Computed values

At the binary-encounter-Bethe (BEB) theory on Hartree-Fock orbitals with an ωB97M-V threshold level, gaseous Rh(dmae) (name: (2-dimethylaminoethoxo)rhodium) (remark: not checked against measurements; a ground state's spin is unsure; spin-contaminated) shows a total electron-impact ionization cross section Q$_{ion}$(8 eV) of 0.482 Å², a total electron-impact ionization cross section Q$_{ion}$(10 eV) of 1.24 Å², a total electron-impact ionization cross section Q$_{ion}$(12 eV) of 2.38 Å², a total electron-impact ionization cross section Q$_{ion}$(15 eV) of 4.43 Å² and a total electron-impact ionization cross section Q$_{ion}$(20 eV) of 8.61 Å².

According to binary-encounter-Bethe (BEB) theory on G0W0 levels//ωB97X-D3(BJ), gaseous Ga(AsH3) (name: (arsine)gallium) (remark: not checked against measurements) has a total electron-impact ionization cross section Q$_{ion}$(8 eV) of 1.14 Å², a total electron-impact ionization cross section Q$_{ion}$(10 eV) of 1.95 Å², a total electron-impact ionization cross section Q$_{ion}$(12 eV) of 2.86 Å², a total electron-impact ionization cross section Q$_{ion}$(15 eV) of 4.38 Å², a total electron-impact ionization cross section Q$_{ion}$(20 eV) of 6.65 Å² and a total electron-impact ionization cross section Q$_{ion}$(30 eV) of 9.10 Å².

According to binary-encounter-Bethe (BEB) theory on Hartree-Fock orbitals with an ωB97M-V threshold, gaseous Ru(CO)(N2) (name: carbonyl(dinitrogen)ruthenium) (remark: not checked against measurements) has a total electron-impact ionization cross section Q$_{ion}$(8 eV) of 0.0454 Å².